The O-Si pair (O_i–Si_In) in c-indium oxide (charge 0, spin 1/2, on the In site with 6 O at a mean 2.19 Å, about C1 symmetry, nucleus: In with 6 O at 2.07 to 2.28 Å, 2.07 Å from the atom with the most spin) was studied in DD-PBE0 on HSE06 geometries (remark: this charge is never the stable one), where its e²Qq/h of ¹¹⁵In equals 160 MHz and its Voronoi spin population of the atom equals -0.005 electrons.